Simulation summary

Compound & System & Theory & Remark & Result \\
\hline
an O vacancy near the interface of amorphous Al2O3 on amorphous SiO2 & 3.0 Å into the amorphous SiO2 from interface 2, at a site bonded to 2 Si & hybrid DFT (HSE06) & one site in one model; not converged with the cell's size; this method missed its lab check & (+2/0) charge transition level above the a-Al$_2$O$_3$ VBM 2.27 eV; E$_C$ − E$_t$ (+2/0, a-Al$_2$O$_3$) 3.17 eV; (+2/0) charge transition level above the a-SiO$_2$ VBM 2.76 eV; E$_C$ − E$_t$ (+2/0, a-SiO$_2$) 4.72 eV \\
a Ga vacancy near the interface of Al2O3 on GaN(0001) & 3.4 Å into the GaN from interface 1, the Ga face, (0001), of GaN against Al2O3, at a site bonded to 4 N & hybrid DFT (HSE06) & one site in one model; a metastable level; this method missed its lab check & (-1/-2) charge transition level above the a-Al$_2$O$_3$ VBM 2.21 eV; E$_C$ − E$_t$ (-1/-2, a-Al$_2$O$_3$) 3.23 eV \\